Simulation summary

a shorted capacitor of tetragonal (P4mm) KNbO3 (001) between Pd(001) electrodes (16 cation planes thick, ending in NbO2 below and KO above, fcc Pd strained to fit the film, abrupt single-domain model, polarized toward the top interface, at the interface that the polarization points away from) was studied in r2SCAN+rVV10 (remark: not checked against measurements), where its number of contacts from film O to electrode Pd, normalized by interface area equals 12.7 per nm², its length of the shortest contact between oxygen in the film and palladium in the electrode equals 2.19 Å, its mean separation of film O and electrode Pd atoms in contact across the interface equals 2.19 Å, its number of contacts from film Nb to electrode Pd, normalized by interface area equals 25.4 per nm², its length of the shortest contact between niobium in the film and palladium in the electrode equals 3.03 Å and its mean separation of film Nb and electrode Pd atoms in contact across the interface equals 3.03 Å.